First-principles data

Cᵢ⁰ in rhombohedral Sb (32-atom supercell) was studied in PBEsol, where its maximum host-atom displacement Δr_max equals 0.728 Å. Y substituting for Zr in HfZrO4 (space group I41/a) (1 in 4) was studied in MACE-MPA-0 (machine-learned potential), where its substitution energy E_sub equals 1.2 eV.